DFT results

Calculations on the (11-2) KAlTe2 surface (space group C2/c) with r2SCAN+rVV10 yield a γ_surf of 0.38 J/m^2. Calculations on the (110) Ca5Sb2Te2 surface (space group Cmce) with r2SCAN+rVV10 (remark: perhaps lowered by a distortion) yield a γ_surf of 0.73 J/m^2. With r2SCAN+rVV10, we obtain for the (20-23) Ta2Mo3Si surface (space group P63/mmc) a γ_surf of 3.21 J/m^2. With r²SCAN, we obtain for the (312) surface of Ta2Cu (space group I4/mcm) a γ_surf of 2.73 J/m^2. With r²SCAN, we obtain for the (10-10) Y3Mg2Pd3 surface (space group P63/mcm) a γ_surf of 1.13 J/m^2. With r²SCAN, we obtain for the (910) Pd13Ga5 surface (space group C2/m) a γ_surf of 1.42 J/m^2. With r²SCAN, we obtain for the (001) CaBiS2I surface (space group C2/m) a γ_surf of 0.19 J/m^2. Calculations on the (011) Ni3PdSi4 surface (space group P21/m) (spin-unpolarized) with r²SCAN yield a γ_surf of 1.71 J/m^2. Calculations on the (011) Cs2AgTaTe4 surface (space group Fddd) with r2SCAN+rVV10 yield a γ_surf of 0.20 J/m^2. Calculations on the (101) surface of La2MoN3 (space group Immm) with r²SCAN yield a γ_surf of 1.24 J/m^2. With r²SCAN, we obtain for the (211) Ta4Os surface (space group I4/m) a γ_surf of 3.07 J/m^2. With r2SCAN+rVV10, we obtain for the (210) InBi2Te surface (space group P4/mmm) a γ_surf of 0.41 J/m^2. With r²SCAN, we obtain for the (101) ThTi2O6 surface (space group C2/c) a γ_surf of 0.99 J/m^2. Calculations on the (110) CdAl4O7 surface (space group C2/c) with r²SCAN yield a γ_surf of 1.57 J/m^2. Calculations on the (113) CeZrIn6 surface (space group P4/mmm) with r2SCAN+rVV10 yield a γ_surf of 1.00 J/m^2. With DFT-LDA, we obtain for the (110) surface of V2C (space group Pbcn) a γ_surf of 3.61 J/m^2. Calculations on the (11-1) Sc3AgN surface (space group C2/c) with r²SCAN yield a γ_surf of 1.44 J/m^2. With r²SCAN, we obtain for the (010) CsGdMo2O8 surface (space group Pccm) (remark: may be polar) a γ_surf of 1.10 J/m^2. With r²SCAN, we obtain for the (001) La3Ru2Sn3 surface (space group C2/m) a γ_surf of 0.82 J/m^2. With r²SCAN, we obtain for the (211) CoIr8 surface (space group I4/mmm) a γ_surf of 2.78 J/m^2. With r2SCAN+rVV10, we obtain for the (010) Rb3GeTe3 surface (space group C2/c) a γ_surf of 0.28 J/m^2. Calculations on the (10-10) Ca2La3Ge3 surface (space group P63/mcm) with r²SCAN yield a γ_surf of 0.90 J/m^2. Calculations on the (211) surface of Rb2HgSe2 (space group Ibam) with r2SCAN+rVV10 yield a γ_surf of 0.29 J/m^2. With r²SCAN, we obtain for the (10-13) surface of HfZr3 (space group P63/mmc) a γ_surf of 1.94 J/m^2. With r²SCAN, we obtain for the (010) Ca11Fe2N10 surface (space group Cm) a γ_surf of 1.51 J/m^2. With r²SCAN, we obtain for the (210) Cr4Re surface (space group I4/m) a γ_surf of 2.81 J/m^2. Calculations on the (110) Cs2ZrO3 surface (space group Cmcm) with r²SCAN yield a γ_surf of 0.32 J/m^2. Calculations on the (101) BaSi2 surface (space group I41/amd) with r²SCAN yield a γ_surf of 0.65 J/m^2. With r²SCAN, we obtain for the (310) GaAl2N3 surface (space group Cmc21) a γ_surf of 2.22 J/m^2. Calculations on the (11-22) Ti9C2N4 surface (space group P-3c1) with r²SCAN yield a γ_surf of 2.46 J/m^2. With r²SCAN, we obtain for the (311) AgSi26C27 surface (space group F-43m) a γ_surf of 3.36 J/m^2. With r²SCAN, we obtain for the (110) Sr2CuN2 surface (space group I4/mmm) a γ_surf of 0.61 J/m^2.